Simulation summary

ordered Hf0.5Zr0.5AsS (Imm2) by DFT-PBEsol -> energy of formation -1.29 eV/atom
AlB2-type HfB2 (P6/mmm) by RPA@r2SCAN (remark: doubtful: it includes the strain energy of another functional's geometry) -> energy of formation -1.03 eV/atom; vs lab value: formation enthalpy = -80 kcal/mol (298 K)